Simulation summary

amorphous mixed oxide of indium, gallium and zinc in the atomic proportions 3:1:2, H atom (neighbours Zn at 1.67 Å (which has 3 O), In at 1.95 Å (5 O); nearest O at 2.77 and 2.81 Å) at an O vacancy holding one H (charge +1; as H on metal; the missing O was bonded to 2 In and 2 Zn; nearest metals Zn at 1.9 Å, In at 2.1 Å, In at 2.9 Å, Zn at 3.1 Å and Ga at 3.1 Å) by LAK on r²SCAN geometries (remark: such values missed their lab check, which had only other elements; a learned potential made the glass) → ²H QCC (C_Q) 0.059 MHz, electric field gradient asymmetry parameter 0.36
low-density amorphous InGaZnO4 (4.75 g/cm³), H atom (neighbours Zn at 1.67 Å (which has 3 O), In at 2.12 Å (4 O); nearest O at 2.61 and 2.64 Å) at interstitial H (charge -1; as H on metal; nearest metals Zn at 1.7 Å, In at 2.1 Å, Zn at 2.9 Å, In at 2.9 Å and Ga at 3.3 Å) by r2SCAN meta-GGA (remark: such values missed their lab check, which had only other elements; a learned potential made the glass; usually not the lowest form at this charge) → ²H QCC (C_Q) 0.046 MHz, electric field gradient asymmetry parameter 0.33
amorphous In-Ga oxide (In:Ga = 3:1), H atom (of a hydroxyl; nearest O at 1.021 and 1.50 Å; its O has Ga at 1.92 Å (which has 5 O), In at 2.14 Å (6 O), In at 2.25 Å (6 O)) at interstitial H (charge +1; as a hydroxyl; nearest metals Ga at 2.4 Å, In at 2.5 Å, Ga at 2.5 Å, In at 2.5 Å and In at 2.6 Å) by HSE06 on r²SCAN geometries (remark: such values missed their lab check, which had only other elements; a learned potential made the glass; the structure isn't a minimum in HSE06) → ²H QCC (C_Q) 0.141 MHz, electric field gradient asymmetry parameter 0.03
amorphous indium gallium oxide with an atomic In:Ga ratio of 1:2, H atom (neighbours In at 1.77 Å (which has 5 O), In at 2.10 Å (5 O); nearest O at 2.48 and 2.65 Å) at an O vacancy holding one H (charge -1; as H on metal; the missing O was bonded to 4 In; nearest metals In at 2.0 Å, In at 2.1 Å, In at 2.2 Å, In at 2.8 Å and Ga at 3.3 Å) by LAK on r²SCAN geometries (remark: such values missed their lab check, which had only other elements; a learned potential made the glass; metals trap two of the electrons, and in HSE06 such forms are almost never as stable as charge +1) → ²H QCC (C_Q) 0.057 MHz, electric field gradient asymmetry parameter 0.41
amorphous indium zinc oxide with an atomic In:Zn ratio of 1:3, H atom (neighbours Zn at 1.55 Å (which has 3 O), Zn at 1.74 Å (3 O); nearest O at 2.37 and 2.41 Å) at an O vacancy holding one H (charge -1; as H on metal; the missing O was bonded to 1 In and 3 Zn; nearest metals Zn at 1.5 Å, Zn at 2.0 Å, Zn at 2.1 Å, In at 2.1 Å and In at 3.5 Å) by LAK on r²SCAN geometries (remark: such values missed their lab check, which had only other elements; a learned potential made the glass; it may ionize in a larger cell; metals trap two of the electrons, and in HSE06 such forms are almost never as stable as charge +1) → ²H QCC (C_Q) 0.068 MHz, electric field gradient asymmetry parameter 0.47
amorphous mixed oxide of indium, gallium and zinc in the atomic proportions 4:2:3, H atom (neighbours Ga at 1.64 Å (which has 3 O), Ga at 1.98 Å (4 O); nearest O at 2.37 and 2.60 Å) at an O vacancy holding one H (charge +1; as H on metal; the missing O was bonded to 2 In and 2 Ga; nearest metals Ga at 1.8 Å, Ga at 2.1 Å, In at 2.5 Å, In at 2.5 Å and Zn at 3.2 Å) by LAK on r²SCAN geometries (remark: such values missed their lab check, which had only other elements; a learned potential made the glass) → ²H QCC (C_Q) 0.063 MHz, electric field gradient asymmetry parameter 0.17
amorphous indium gallium oxide with an atomic In:Ga ratio of 1:1, H atom (of a hydroxyl; nearest O at 1.002 and 1.55 Å; its O has Ga at 1.88 Å (which has 4 O), Ga at 1.96 Å (6 O)) at interstitial H (charge -1; as a hydroxyl; nearest metals Ga at 2.4 Å, Ga at 2.4 Å, Ga at 2.6 Å, In at 2.9 Å and In at 3.1 Å) by HSE06 on r²SCAN geometries (remark: such values missed their lab check, which had only other elements; a learned potential made the glass; it may ionize in a larger cell; metals trap two of the electrons, and in HSE06 such forms are almost never as stable as charge +1; includes a lasting rearrangement of the glass) → ²H QCC (C_Q) 0.177 MHz, electric field gradient asymmetry parameter 0.11
amorphous mixed oxide of indium, gallium and zinc in the atomic proportions 5:1:6, H atom (neighbours In at 1.89 Å (which has 4 O), Zn at 1.99 Å (3 O), In at 2.40 Å (4 O); nearest O at 2.62 and 2.67 Å) at an O vacancy holding one H (charge +1; as H on metal; the missing O was bonded to 2 In and 2 Zn; nearest metals Zn at 2.0 Å, In at 2.2 Å, Zn at 2.2 Å, In at 2.3 Å and Ga at 3.7 Å) by r2SCAN meta-GGA (remark: such values missed their lab check, which had only other elements; a learned potential made the glass) → ²H QCC (C_Q) 0.035 MHz, electric field gradient asymmetry parameter 0.63
amorphous mixed oxide of indium, gallium and zinc in the atomic proportions 1:2:1, H atom (of a hydroxyl; nearest O at 1.003 and 1.57 Å; its O has Ga at 1.85 Å (which has 4 O), In at 2.11 Å (6 O)) at interstitial H (charge +1; as a hydroxyl; nearest metals Ga at 2.5 Å, Ga at 2.5 Å, In at 2.6 Å, Ga at 2.9 Å and Ga at 3.3 Å) by LAK on r²SCAN geometries (remark: such values missed their lab check, which had only other elements; a learned potential made the glass) → ²H QCC (C_Q) 0.180 MHz, electric field gradient asymmetry parameter 0.07
amorphous mixed oxide of indium, gallium and zinc in the atomic proportions 2:1:1, H atom (of a hydroxyl; nearest O at 0.978 and 2.18 Å; its O has Zn at 2.06 Å (which has 4 O), In at 2.23 Å (5 O), In at 2.42 Å (6 O)) at interstitial H (charge +1; as a hydroxyl; nearest metals Zn at 2.5 Å, In at 2.7 Å, In at 2.8 Å, In at 3.2 Å and In at 3.2 Å) by HSE06 on r²SCAN geometries (remark: such values missed their lab check, which had only other elements; a learned potential made the glass) → ²H QCC (C_Q) 0.260 MHz, electric field gradient asymmetry parameter 0.04
In2O3 with an amorphous structure, H atom (neighbours In at 1.84 Å (which has 6 O), In at 2.02 Å (6 O), In at 2.18 Å (5 O); nearest O at 2.36 and 2.38 Å) at interstitial H (charge -1; as H on metal; nearest metals In at 1.8 Å, In at 2.0 Å, In at 2.2 Å, In at 3.0 Å and In at 3.4 Å) by HSE06 on r²SCAN geometries (remark: such values missed their lab check, which had only other elements; a learned potential made the glass; usually not the lowest form at this charge; includes a lasting rearrangement of the glass) → ²H QCC (C_Q) 0.047 MHz, electric field gradient asymmetry parameter 0.84
amorphous gallium zinc oxide with an atomic Ga:Zn ratio of 1:5, H atom (neighbours Zn at 1.72 Å (which has 3 O), Zn at 1.75 Å (3 O), Zn at 2.00 Å (2 O); nearest O at 2.49 and 2.79 Å) at an O vacancy holding one H (charge -1; as H on metal; the missing O was bonded to 4 Zn; nearest metals Zn at 1.4 Å, Zn at 1.6 Å, Zn at 1.8 Å, Zn at 2.2 Å and Zn at 3.6 Å) by HSE06 on r²SCAN geometries (remark: such values missed their lab check, which had only other elements; a learned potential made the glass; metals trap two of the electrons, and in HSE06 such forms are almost never as stable as charge +1) → ²H QCC (C_Q) -0.040 MHz, electric field gradient asymmetry parameter 0.15
amorphous Ga-Zn oxide (Ga:Zn = 1:2), H atom (neighbours Ga at 1.68 Å (which has 4 O), Zn at 1.71 Å (3 O); nearest O at 2.45 and 2.68 Å) at an O vacancy holding one H (charge +1; as H on metal; the missing O was bonded to 1 Ga and 3 Zn; nearest metals Ga at 1.8 Å, Zn at 1.9 Å, Zn at 2.4 Å, Zn at 3.0 Å and Zn at 3.2 Å) by HSE06 on r²SCAN geometries (remark: such values missed their lab check, which had only other elements; a learned potential made the glass) → ²H QCC (C_Q) 0.077 MHz, electric field gradient asymmetry parameter 0.27
amorphous In-Zn oxide (In:Zn = 1:2), H atom (neighbours Zn at 1.73 Å (which has 4 O), Zn at 1.75 Å (5 O), Zn at 1.77 Å (4 O); nearest O at 2.39 and 2.41 Å) at interstitial H (charge -1; as H on metal; nearest metals Zn at 1.7 Å, Zn at 1.7 Å, Zn at 1.8 Å, Zn at 2.8 Å and In at 3.2 Å) by LAK on r²SCAN geometries (remark: such values missed their lab check, which had only other elements; a learned potential made the glass; it may ionize in a larger cell; usually not the lowest form at this charge) → ²H QCC (C_Q) -0.032 MHz, electric field gradient asymmetry parameter 0.65
amorphous mixed oxide of indium, gallium and zinc in the atomic proportions 1:3:6, H atom (of a hydroxyl; nearest O at 0.966 and 2.34 Å; its O has Ga at 1.93 Å (which has 5 O), Zn at 1.93 Å (4 O)) at interstitial H (charge -1; as a hydroxyl; nearest metals Zn at 2.4 Å, Ga at 2.4 Å, Zn at 2.6 Å, Ga at 2.9 Å and Zn at 3.2 Å) by HSE06 on r²SCAN geometries (remark: such values missed their lab check, which had only other elements; a learned potential made the glass; it may ionize in a larger cell; metals trap two of the electrons, and in HSE06 such forms are almost never as stable as charge +1) → ²H QCC (C_Q) 0.298 MHz, electric field gradient asymmetry parameter 0.08
amorphous mixed oxide of indium, gallium and zinc in the atomic proportions 3:2:1, H atom (neighbours In at 1.78 Å (which has 4 O), Zn at 2.03 Å (4 O); nearest O at 2.55 and 2.82 Å) at an O vacancy holding two H (charge 0; as two H on metals; the missing O was bonded to 2 In and 1 Zn; nearest metals In at 2.0 Å, Zn at 2.3 Å, In at 2.4 Å, Ga at 2.8 Å and Ga at 3.4 Å) by LAK on r²SCAN geometries (remark: such values missed their lab check, which had only other elements; a learned potential made the glass) → ²H QCC (C_Q) 0.063 MHz, electric field gradient asymmetry parameter 0.15
amorphous mixed oxide of indium, gallium and zinc in the atomic proportions 1:3:2, H atom (of a hydroxyl; nearest O at 0.975 and 2.18 Å; its O has Ga at 1.91 Å (which has 4 O), Zn at 2.02 Å (4 O), In at 2.53 Å (5 O)) at interstitial H (charge +1; as a hydroxyl; nearest metals Ga at 2.4 Å, Zn at 2.5 Å, Ga at 2.9 Å, In at 3.0 Å and In at 3.0 Å) by r2SCAN meta-GGA (remark: such values missed their lab check, which had only other elements; a learned potential made the glass) → ²H QCC (C_Q) 0.266 MHz, electric field gradient asymmetry parameter 0.07
amorphous In-Ga-Zn oxide (In:Ga:Zn = 2:1:2), H atom (neighbours Zn at 1.60 Å (which has 3 O), In at 2.31 Å (5 O), In at 2.32 Å (4 O); nearest O at 2.73 and 2.80 Å) at an O vacancy holding one H (charge -1; as H on metal; the missing O was bonded to 2 In, 1 Ga and 1 Zn; nearest metals Zn at 1.9 Å, In at 2.0 Å, In at 2.5 Å, Ga at 2.6 Å and Zn at 3.2 Å) by LAK on r²SCAN geometries (remark: such values missed their lab check, which had only other elements; a learned potential made the glass; metals trap two of the electrons, and in HSE06 such forms are almost never as stable as charge +1) → ²H QCC (C_Q) 0.063 MHz, electric field gradient asymmetry parameter 0.27
amorphous mixed oxide of indium, gallium and zinc in the atomic proportions 5:1:3, H atom (neighbours Zn at 1.68 Å (which has 4 O), Zn at 1.76 Å (4 O), Zn at 1.94 Å (4 O); nearest O at 2.44 and 2.50 Å) at interstitial H (charge -1; as H on metal; nearest metals Zn at 1.7 Å, Zn at 1.8 Å, Zn at 1.9 Å, In at 3.3 Å and In at 3.3 Å) by LAK on r²SCAN geometries (remark: such values missed their lab check, which had only other elements; a learned potential made the glass; usually not the lowest form at this charge) → ²H QCC (C_Q) -0.037 MHz, electric field gradient asymmetry parameter 0.63
amorphous In-Ga-Zn oxide (In:Ga:Zn = 1:1:2), H atom (neighbours Ga at 1.68 Å (which has 3 O), Zn at 1.92 Å (3 O), In at 2.22 Å (5 O); nearest O at 2.70 and 2.71 Å) at an O vacancy holding one H (charge +1; as H on metal; the missing O was bonded to 1 In, 1 Ga and 2 Zn; nearest metals Zn at 1.9 Å, Ga at 1.9 Å, In at 2.2 Å, Zn at 2.4 Å and In at 3.4 Å) by HSE06 on r²SCAN geometries (remark: such values missed their lab check, which had only other elements; a learned potential made the glass) → ²H QCC (C_Q) 0.052 MHz, electric field gradient asymmetry parameter 0.46
amorphous In-Zn oxide (In:Zn = 1:1), H atom (of a hydroxyl; nearest O at 0.970 and 2.08 Å; its O has Zn at 2.06 Å (which has 4 O), In at 2.30 Å (6 O), In at 2.37 Å (6 O)) at interstitial H (charge -1; as a hydroxyl; nearest metals Zn at 2.7 Å, In at 2.7 Å, In at 2.8 Å, Zn at 2.8 Å and In at 3.0 Å) by LAK on r²SCAN geometries (remark: such values missed their lab check, which had only other elements; a learned potential made the glass; it may ionize in a larger cell; metals trap two of the electrons, and in HSE06 such forms are almost never as stable as charge +1; includes a lasting rearrangement of the glass) → ²H QCC (C_Q) 0.283 MHz, electric field gradient asymmetry parameter 0.02
amorphous In-Ga-Zn oxide (In:Ga:Zn = 1:1:4), H atom (of a hydroxyl; nearest O at 0.984 and 1.81 Å; its O has Zn at 2.20 Å (which has 6 O), In at 2.22 Å (5 O), Zn at 2.30 Å (4 O), In at 2.53 Å (5 O)) at interstitial H (charge -1; as a hydroxyl; nearest metals Zn at 2.2 Å, Zn at 2.7 Å, In at 2.7 Å, Zn at 2.7 Å and Zn at 2.8 Å) by LAK on r²SCAN geometries (remark: such values missed their lab check, which had only other elements; a learned potential made the glass; it may ionize in a larger cell; metals trap two of the electrons, and in HSE06 such forms are almost never as stable as charge +1) → ²H QCC (C_Q) 0.240 MHz, electric field gradient asymmetry parameter 0.03
Ga2O3 with an amorphous structure, H atom (of a hydroxyl; nearest O at 0.977 and 1.73 Å; its O has Ga at 1.88 Å (which has 4 O), Ga at 2.08 Å (5 O)) at interstitial H (charge +1; as a hydroxyl; nearest metals Ga at 2.4 Å, Ga at 2.5 Å, Ga at 2.5 Å, Ga at 2.7 Å and Ga at 2.8 Å) by HSE06 on r²SCAN geometries (remark: such values missed their lab check, which had only other elements; a learned potential made the glass) → ²H QCC (C_Q) 0.247 MHz, electric field gradient asymmetry parameter 0.07
amorphous mixed oxide of indium, gallium and zinc in the atomic proportions 4:1:1, H atom (of a hydroxyl; nearest O at 0.974 and 1.97 Å; its O has Zn at 1.92 Å (which has 5 O), In at 2.26 Å (5 O)) at interstitial H (charge -1; as a hydroxyl; nearest metals Zn at 2.5 Å, In at 2.8 Å, In at 2.8 Å, Ga at 3.0 Å and Ga at 3.1 Å) by HSE06 on r²SCAN geometries (remark: such values missed their lab check, which had only other elements; a learned potential made the glass; it may ionize in a larger cell; metals trap two of the electrons, and in HSE06 such forms are almost never as stable as charge +1) → ²H QCC (C_Q) 0.271 MHz, electric field gradient asymmetry parameter 0.04